When Ga substituting for Zr neighboring Si substituting for Zr in m-zirconium(IV) oxide (charge 0, spin 1/2, about C1 symmetry, nucleus: Zr with 7 O at 2.06 to 2.22 Å, 2.22 Å from the atom with the most spin) is calculated with DD-PBE0 on HSE06 geometries (remark: a lower, rearranged state exists; the isotropic part is numerically unsure by about 3 MHz; the isotropic part lacks core polarization), the a_iso(⁹¹Zr) is 11.2 MHz.